First-principles data

Within DFT-r2SCAN, Ba₃LaTa₄Ir₄ [I4mm] (on the lattice of Ba3SrTa4Ir4) is found to have an average DOS within approximately ±0.4 eV of the Fermi level of 0.881 states/eV per atom.